First-principles data

Mn2Fe4SiGe (space group P4/mmm) (1 + 1 superlattice) was studied in PBEsol, where its volume equals 11.3 Å³/atom.